DFT results

Compound & Symmetry & System & Method & Remark & Result \\
\hline
WMoS3Se & - & sheet & PBEsol & doubtful & ionization energy 5.88 eV \\
silver copper aluminum telluride AgCu$_{2}$AlTe$_{4}$ & I$\bar{4}$2m, tetragonal & - & HSE06 & - & volume 27.8 Å³ per atom \\
hafnium cobalt selenide Hf$_{6}$CoSe$_{2}$ & P$\bar{6}$2m, hexagonal & +2.4% [1$\bar{1}$00] uniaxial strain & HSE06 & - & density of states within about 0.2 eV of the Fermi level 0.401 states/eV per atom; energy relative to the unstrained cell 5.292 meV/atom; uniaxial stress, positive in tension 3.821 GPa \\
Ti-Nb-Ru-Co compound Ti$_{3}$NbRu$_{3}$Co & P4mm, tetragonal & - & r²SCAN & - & formation energy -0.64 eV per atom \\
potassium palladium copper chloride K$_{2}$PdCu$_{2}$Cl$_{8}$ & C2/m, monoclinic & - & HSE06 & doubtful: it includes the strain energy of another functional's geometry & formation energy -1.11 eV per atom \\
Mn-Pd compound MnPd$_{3}$ & P6$_{3}$/mmc, hexagonal & - & r²SCAN & - & computed band gap 0.00 eV \\
laitakarite (Bi4Se3) & R-3m & - & PET-OMAD-S (machine-learned potential) & - & formation energy -0.27 eV per atom \\
C18H8N4O2 & C2/m & - & r2SCAN+D3(BJ) & doubtful & electron effective mass 1.46 electron masses \\